{"formula": "Si0.5Ge0.5(100) with Si-bonded OH and Ge-bonded H on each dimer, placed on alternate sides of the row", "case": "recoil ejection of Si(OH) from the surface, collective outward surface-normal recoil of 8.413 eV on Si(OH), 2 Si-Si and 1 Si-Ge substrate bonds, Si 2.18 Å below the highest atom, 1.22 nm² cell, 0 K, one trajectory", "xc": "r2SCAN molecular dynamics", "normal component of the Si(OH) kinetic energy after 103.29 fs [eV]": 0.92, "normal component of the Si(OH) kinetic energy after 130.29 fs [eV]": 0.66}